Simulation summary

Crystal & Case & Functional & Remark & Energy relative to Ab Bc stacking [meV per unit cell] & Interlayer spacing between the facing atomic planes [Å] \\
\hline
parallel bilayer of BN in Ab Ab stacking & under +1% biaxial strain, stacking listed bottom to top, anions in uppercase & LDA & not checked against measurements & 27.52 & 3.591 \\